Calculated properties

Al2Sn(BO3)2F2 [I4_1/amd]
functional: r2SCAN
Frohlich constant for electrons: 4.19
polaron binding energy for electrons: 275 meV
electron polaron mass: 3.6 m0
hole Fröhlich coupling constant: 9.43
mean longitudinal optical phonon energy: 62 meV

MgZnS2 [Cm]
functional: r2SCAN
Frohlich constant for electrons: 0.724
polaron binding energy for electrons: 34 meV
electron polaron mass: 0.27 m0
hole Fröhlich coupling constant: 1.63
E_bind of the hole polaron: 78 meV
hole polaron effective mass: 1.6 m0

Li8GeO6 [P6_3cm]
functional: r2SCAN
Frohlich constant for electrons: 2.32
polaron binding energy for electrons: 194 meV
electron polaron mass: 0.99 m0
hole Fröhlich coupling constant: 7.49
mean longitudinal optical phonon energy: 81 meV

Ca2V2O7 [C2/m]
functional: r2SCAN
Frohlich constant for electrons: 4.73
polaron binding energy for electrons: 337 meV
mean longitudinal optical phonon energy: 67 meV

Zr2FePtBi2 [I-42d]
functional: r2SCAN
Frohlich constant for electrons: 0.218
polaron binding energy for electrons: 6.2 meV
electron polaron mass: 0.32 m0
mean longitudinal optical phonon energy: 28 meV

NaHg2O2I [P6222]
functional: r2SCAN
Frohlich constant for electrons: 1.93
polaron binding energy for electrons: 41 meV
electron polaron mass: 0.64 m0
mean longitudinal optical phonon energy: 21 meV

Ba4TeSe2S [Imma]
functional: r2SCAN+rVV10 and r2SCAN
Frohlich constant for electrons: 2.11
polaron binding energy for electrons: 48 meV
electron polaron mass: 0.63 m0
hole Fröhlich coupling constant: 2.61
E_bind of the hole polaron: 59 meV
hole polaron effective mass: 1.1 m0

kyawthuite (BiSbO4)
functional: r2SCAN
Frohlich constant for electrons: 2.38
polaron binding energy for electrons: 144 meV
hole Fröhlich coupling constant: 4.26
E_bind of the hole polaron: 266 meV
mean longitudinal optical phonon energy: 58 meV

BaGeTeO6 [P-6c2]
functional: r2SCAN
Frohlich constant for electrons: 2.34
polaron binding energy for electrons: 131 meV
electron polaron mass: 0.80 m0
hole Fröhlich coupling constant: 4.46
E_bind of the hole polaron: 263 meV
hole polaron effective mass: 6.3 m0

CdBeTe2 [P-4m2]
functional: r2SCAN+rVV10 and r2SCAN
Frohlich constant for electrons: 0.482
polaron binding energy for electrons: 13 meV
electron polaron mass: 0.33 m0
hole Fröhlich coupling constant: 0.553
E_bind of the hole polaron: 15 meV
hole polaron effective mass: 0.47 m0

Ba2Ca2As2O [I4/mmm]
functional: r2SCAN+rVV10 and r2SCAN
Frohlich constant for electrons: 1.02
polaron binding energy for electrons: 29 meV
electron polaron mass: 0.29 m0
hole Fröhlich coupling constant: 1.22
E_bind of the hole polaron: 35 meV
hole polaron effective mass: 0.44 m0

hexagonal K3Bi [P63/mmc]
functional: r2SCAN+rVV10 and r2SCAN
Frohlich constant for electrons: 0.616
polaron binding energy for electrons: 6.7 meV
electron polaron mass: 0.11 m0
mean longitudinal optical phonon energy: 11 meV

Sr2AlGeP [P2_1/m]
functional: r2SCAN+rVV10 and r2SCAN
Frohlich constant for electrons: 0.628
polaron binding energy for electrons: 15 meV
electron polaron mass: 0.47 m0
hole Fröhlich coupling constant: 0.558
E_bind of the hole polaron: 13 meV
hole polaron effective mass: 0.27 m0

Sr2OSe [P4/nmm]
functional: r2SCAN+rVV10 and r2SCAN
Frohlich constant for electrons: 2.35
polaron binding energy for electrons: 78 meV
electron polaron mass: 0.72 m0
hole Fröhlich coupling constant: 4.70
E_bind of the hole polaron: 161 meV
mean longitudinal optical phonon energy: 32 meV

BaCa2F6 [C2/m]
functional: r2SCAN
Frohlich constant for electrons: 5.49
polaron binding energy for electrons: 230 meV
electron polaron mass: 3.2 m0
hole Fröhlich coupling constant: 22.6
mean longitudinal optical phonon energy: 39 meV

GeRuS [Pmn2_1]
functional: r2SCAN
Frohlich constant for electrons: 0.373
polaron binding energy for electrons: 11 meV
electron polaron mass: 0.78 m0
hole Fröhlich coupling constant: 0.467
E_bind of the hole polaron: 14 meV
hole polaron effective mass: 1.2 m0